At the r²SCAN, from the optical spectrum level, LiGe in No. 10 shows a plasma frequency of the Drude term of 6.92 eV.
At the r²SCAN, from the optical spectrum level, Li2Mg2In in No. 166 (wavelength: 300, thickness: 10) shows a plasma frequency of the Drude term of 5.53 eV.
According to r²SCAN, from the optical spectrum, Li3Zn in No. 225 has a plasma frequency of the Drude term of 6.97 eV.
At the r²SCAN, from the optical spectrum level, LiTiPd2 in No. 123 shows a plasma frequency of the Drude term of 4.36 eV.
According to r²SCAN, from the optical spectrum, CsCl-type Mg0.5Hg0.5 has a plasma frequency of the Drude term of 9.79 eV.
At the PBEsol, from the optical spectrum level, AcB6 in No. 221 (wavelength: 555, thickness: 10) shows a plasma frequency of the Drude term of 5.86 eV.
According to r²SCAN, from the optical spectrum, YPd2Ga in Fm-3m has a plasma frequency of the Drude term of 5.89 eV.
According to r²SCAN+rVV10, from the optical spectrum, LuInTe in No. 129 has a plasma frequency of the Drude term of 4.90 eV.
At the r²SCAN, from the optical spectrum level, Pt2CuAl4 in R-3m shows a plasma frequency of the Drude term of 7.27 eV.
According to PBE, from the optical spectrum, ZrCuSn in No. 216 (wavelength: 633, thickness: 10) has a plasma frequency of the Drude term of 4.19 eV.
According to r²SCAN, from the optical spectrum, Hf4B2N3 in No. 164 has a plasma frequency of the Drude term of 6.36 eV.
According to r²SCAN+rVV10, from the optical spectrum, 1T-niobium(IV) telluride has a plasma frequency of the Drude term of 3.39 eV.
At the r²SCAN, from the optical spectrum level, NaSrBiI2 in No. 139 shows a plasma frequency of the Drude term of 2.79 eV.
At the r²SCAN+rVV10, from the optical spectrum level, CsAgCl3 in No. 139 shows a plasma frequency of the Drude term of 2.18 eV.
According to r²SCAN, from the optical spectrum, Pd5TlAs in No. 123 has a plasma frequency of the Drude term of 3.19 eV.
At the r²SCAN, from the optical spectrum level, PtAu2Al6 in I4/mmm shows a plasma frequency of the Drude term of 7.68 eV.